{"compound": "Nb5Te2", "space_group": "I4/mmm", "system": "-1% biaxial strain in the (001) plane", "method": "rev-vdW-DF2", "density of states within about 0.2 eV of the Fermi energy [states/eV per atom]": 0.887, "elastic strain energy [meV atom⁻¹]": 3.407, "avg. in-plane stress (+ = tension) [GPa]": -2.155}
{"compound": "C8H6F3NO", "space_group": "P-1, #2", "system": "at a pressure of 3 GPa", "method": "HSE06+D3(BJ)", "lowest optical phonon frequency at Γ (imaginary shown as negative) [cm^-1]": 55.23}
{"compound": "Ba2FeH6", "space_group": "Fm-3m, #225", "method": "DFT-r2SCAN", "mean atomic volume [Å³/atom]": 13}
{"compound": "CaBi2TiO6", "space_group": "P-6m2", "method": "DFT-PBEsol", "remark": "doubtful: the gap is so narrow that the bands may be inverted", "reciprocal of the direction-averaged inverse hole effective mass [m₀]": 6.543}
{"compound": "ZnGeO3", "space_group": "R32, #155", "method": "DFT-r2SCAN", "bulk elastic modulus [GPa]": 211}
{"compound": "Na3Mn2BiO6", "space_group": "C2, #5", "method": "DD-r²SCANH", "computed minimum vertical band gap [eV]": 2.708, "largest on-site spin moment [Bohr magnetons]": 3.767}
{"compound": "TaW4MoP6", "space_group": "P3m1", "method": "r²SCAN-L", "remark": "doubtful: it includes the strain energy of another functional's geometry", "formation energy from the elements [eV/atom]": 0.1}
{"compound": "ZrTa4Mo", "space_group": "Amm2, #38", "system": "ε_biax = +1.5% in the (010) plane", "method": "DFT-r2SCAN", "computed Eg [eV]": 0.0}
{"compound": "BeMg2Se2Te", "space_group": "P3m1", "method": "DFT-PBEsol", "elastic Debye temperature θD [K]": 256.4}
{"compound": "gray tin (Sn)", "system": "[001], [110] shear strain component = +1.5%", "method": "DFT-PBEsol", "density of states within about 0.2 eV of the Fermi energy [states/eV per atom]": 0.074, "elastic strain energy [meV atom⁻¹]": 0.493, "shearing stress (τ) [GPa]": 0.340}
{"compound": "In2Ga2BAs5", "space_group": "Cm", "system": "-2% uniaxial strain along [100]", "method": "DFT-PBEsol", "elastic strain energy [meV atom⁻¹]": 3.556, "longitudinal stress in uniaxial tension (+) or compression (−) [GPa]": -2.487}
{"compound": "MnAu7", "space_group": "Fm-3m, #225", "system": "lattice parameters set to MnRh7 values", "method": "DFT-HSE06", "total magnetic moment per atom [Bohr magnetons per atom]": 0.0}